{"formula": "Sr3AlGaAs4", "sg": "C2", "xc": "HSE06 hybrid DFT", "alloy formation enthalpy from the C2/c parent compounds Sr3Ga2As4 and Sr3Al2As4 [meV atom⁻¹]": 0.313}
{"formula": "orthorhombic AlAu2", "sg": "Pnma", "case": "(100)-oriented surface, 10.2 Å thick", "xc": "GGA-PBEsol", "surface energy σ [J/m2]": 1.32}
{"formula": "monoclinic Mo3TaSe8", "sg": "Pm", "case": "arsenic-on-selenium substitution (As_Se) (site 7 of 8), x_As = 12.5%", "xc": "r2SCAN meta-GGA", "remark": "doubtful: the average over energy may be far from the value at the Fermi level itself, and can even change the other way", "density of states within about 0.4 eV of the Fermi energy [states/eV per atom]": 0.377}
{"formula": "cubic TiSc3N4", "sg": "Pm-3m", "case": "cadmium-on-scandium substitution (Cd_Sc), x_Cd = 8.33%", "xc": "r2SCAN meta-GGA", "lattice parameter a [Å]": 4.452, "average distance from the impurity site to the 6 nearest atoms [Å]": 2.321, "volume change per atom [%]": 1.243}